Crystal	Symmetry	Case	Theory	N(E) within ~0.4 eV of EF [states/eV per atom]
Ba2 Cu1 O3	Immm	hydrogen incorporated on the oxygen sublattice (H_O) (next to 2 Cu), 1 in every 15 substituted	vdW-DF	0.151